According to PBEsol, Ta₄Ni₄In₃Ga(110) [P-43m] (NM calculation) has a surface energy γ of 2.34 J m⁻².
At the r2SCAN level, AgAu₆Sc₇O₁₄(11-20) [P6₃/m] shows a surface energy γ of 0.98 J m⁻².
According to r2SCAN, AlTaN₂(10-10) [P3m1] has a surface energy γ of 2.16 J m⁻².
According to r2SCAN, Zr₅C₃S₂(01-15) [R-3m] has a surface energy γ of 2.01 J m⁻².
According to r2SCAN+rVV10, the (11-23) surface of (XeF2)(TeF6) [R-3] has a surface energy γ of 0.09 J m⁻².
According to r2SCAN, hexagonal beryllium nitride(10-11) has a surface energy γ of 1.88 J m⁻².
According to r2SCAN, Zr₆GeSi(001) [P-4] has a surface energy γ of 1.84 J m⁻².
At the r2SCAN+rVV10 level, Pd₄HgSb₁₂(301) [Im-3] shows a surface energy γ of 0.79 J m⁻².